DFT results

Task: estimate the PBEsol+DMFT result for FeGe2MnY (No. 119) (+0.75% biaxial strain in the (001) plane).
Answer: largest lasting moment of a d shell in the paramagnet 2.385 μB and largest instantaneous moment of a d shell 2.851 μB

Task: estimate the SevenNet-l3i5+D3(BJ) (machine-learned potential) result for C2H3AuClN (No. 11) (at 0.5 GPa).
Answer: lowest optical phonon at the zone centre (negative if imaginary) 31.78 cm⁻¹

Task: estimate the PET-OMat-S (machine-learned potential) result for CoRhSi2Sr2 (No. 115).
Answer: formation energy -0.61 eV/atom

Task: estimate the DFT-r2SCAN result for Rh4ScZnZr2 (No. 166) (-3% biaxial strain in the (11-20) plane).
Answer: volume 15.9 Å³/atom